DFT results

crystal, space group, method, remark, result
Al3 As1 In2 P4, "R3m, #160", GFN1-xTB (tight binding), -, cell volume per atom 23.3 Å3/atom
Mn3SeO8, P2, r2SCAN-L, not the ground state, maximum local spin moment 2.753 Bohr magnetons